First-principles data

| compound | case | method | remark | quadrupole coupling C_Q of ¹⁷O [MHz] | field-gradient asymmetry η |
|---|---|---|---|---|---|
| a-InGaZnO4 (low density, 5.24 g/cc) | O atom (bonded to 1 In, 1 Ga and 1 Zn at 1.80 to 2.10 Å), defect-free, quenched sample 3 | r2SCAN meta-GGA | such values missed their lab check; a learned potential made the glass | 5.55 | 0.29 |